Computed values

| formula | space group | system | functional | remark | result |
|---|---|---|---|---|---|
| MoN | P3m1 | La atom occupying a Mo lattice site (La_Mo), on 1 of 18 sublattice sites | r2SCAN meta-GGA | - | DOS within ~0.4 eV of EF 0.475 states/eV per atom |
| Ir2Co3 | I4/mmm | Fe atom occupying an Ir lattice site (Fe_Ir), on 1 of 10 sublattice sites | PBEsol+DMFT | - | max. long-lived d moment (PM state) 1.411 Bohr magnetons; largest instantaneous d-shell moment m_inst 2.228 Bohr magnetons |
| YLuCl2F4 | I4/mmm | - | PET-MAD-S 1.6 (machine-learned potential) | - | atomic volume 24.1 Å^3/atom |
| double perovskite Ba2CdWO6 | - | - | r²SCAN+D3(BJ) | - | calculated largest Eg near the Fermi energy 3.523 eV; calculated gap between the highest occupied and lowest unoccupied levels 3.523 eV |
| Ca2RhZn3 | - | (10-10) slab, around 9 Å in thickness, indices relative to the ordered structure's axes, outermost Ca exchanged for Y | DFT (PBEsol) | - | mean NN distance 2.731 Å; distance between the outermost atomic planes 7.560 Å; substituent–host nearest-neighbor distance in the film 3.009 Å |
| Rb2AcLaS4 | P2/m | P substituting for S (next to 2 Ac, 1 La and 3 Rb), 1 in 16 | r2SCAN meta-GGA | - | net spin magnetization integrated over the cell 1 Bohr magnetons |
| L12 VPd3 | - | (111) face, 4.4-Å-thick slab | DFT (PBEsol) | - | DOS within ~0.2 eV of EF 1.040 states/eV per atom; highest spin magnetic moment among all atomic sites 0.000 Bohr magnetons |
| In2GeSTe2 | I4mm | - | PET-OMAD-S (machine-learned potential) | - | formation energy per atom -0.27 eV atom⁻¹ |
| Co6BSn2 | Fm-3m | - | r2SCAN meta-GGA | - | elastic constant C44 104.3 GPa; highest spin magnetic moment among all atomic sites 0.694 Bohr magnetons; Poisson's ratio (Voigt–Reuss–Hill average) 0.325; vL (polycrystal) 5.709 km s⁻¹; transverse elastic wave velocity in the polycrystal 2.910 km s⁻¹; Debye temperature from elastic constants 427.6 K |
| boron carbide (B13C2) | - | Ga atom occupying a B lattice site (Ga_B) (next to 5 B and 1 C), on 1 of 52 sublattice sites | BEEF-vdW | doubtful: it includes the strain energy of another functional's geometry | substitution energy E_sub 2.62 eV |
| Rb2CuTaSe4 | Fddd | (010) surface, 10.4 Å film | DFT (PBEsol) | - | electron affinity 3.27 eV |
| Sc4CuC2Sb | P-6m2 | Sn atom occupying a Sb lattice site (Sn_Sb), on 1 of 4 sublattice sites | r²SCAN+rVV10 | doubtful: the cells may differ in a second way, such as a distortion that only some of them made, so their differences needn't come from the stated change | DOS within ~0.4 eV of EF 0.463 states/eV per atom |